Calculated properties

AlInN2 (Cm), +1.5% biaxial strain in the (001) plane by DFT (PBEsol) → lowest q = 0 optical phonon frequency ν$_{opt}$ (minus sign if imaginary) 95.38 cm⁻¹
Li5SbO5 (C2/m), +1.5% uniaxial strain along [001] by GLLB-SC → hole effective mass m$_h$* harmonically averaged over directions 1.582 m₀
chalcopyrite ZnGeP$_2$ (No. 122), +1.5% uniaxial strain along [001] by DFT (PBEsol) → lattice parameter along the a axis 5.401 angstrom, c-axis lattice parameter 10.87 angstrom, ρ$_{calc}$ 4.189 g/cm³, average nearest-neighbor distance 2.341 angstrom, shortest Ge nearest-neighbour distance 2.338 angstrom, maximum first-shell Ge–neighbour separation r$_{max}$ 2.338 angstrom [measured: unstrained ZnGeP2 (I-42d): a = 5.465 Å, density 4.12 g/cm³ (single crystal)]
Ni4Al2BiSb (Pm), +1% uniaxial strain along [001], other dimensions held by DFT-LDA → average nearest-neighbor distance 2.454 angstrom, shortest Ni nearest-neighbour distance 2.385 angstrom, maximum first-shell Ni–neighbour separation r$_{max}$ 3.069 angstrom
SnPbSi$_2$O$_8$ (No. 44), at 5 GPa by revPBE → hole effective mass m$_h$* harmonically averaged over directions 1.468 m₀
VNbSe$_4$ (No. 187) by vdW-DF-cx → density of electronic states g(E) within roughly 0.2 eV on either side of the Fermi level 0.603 states/eV per atom, spin polarisation in the vicinity of the Fermi level -11.85 %, max. atomic spin moment m$_s$ 0.872 Bohr magnetons
TiN, +1.5% shear strain between [001] and [110] by rev-vdW-DF2 → computed E$_g$ 0.0 eV [measured: unstrained TiN (rock-salt (B1), Fm-3m): band gap 0 eV (a metal, no gap)]
SnC (No. 51) by r2SCAN meta-GGA → V/N 18 Å³/atom
rock-salt AgCl (Fm-3m) by GW (G0W0 from PBE) → computed E$_g$ 2.2 eV [measured: band gap 3.3 eV (face-centred cubic)]
Pb3Sn2S2Se3 (R3m) by DFT (PBE) → hole effective mass m$_h$* harmonically averaged over directions 0.160 m₀, G$_{VRH}$ 15.03 GPa, modulus of elasticity (Hill average) 39.61 GPa, ν$_H$ 0.318, isotropic aggregate V$_P$ 2.875 km/s
RuCu$_2$ (No. 225) by PET-OMat-S (machine-learned potential) → formation energy from the elements 0.9 eV atom⁻¹
ordered Cd$_{0.5}$Zn$_{0.5}$O (No. 156), -2% uniaxial strain along [0001] by DFT (PBEsol) → elastic strain energy 1.878 meV/atom, σ (uniaxial, tension positive) -2.026 GPa